{"compound": "BaPbHfZrO6", "space_group": "#47", "method": "revPBE", "calculated band gap [eV]": 3.3}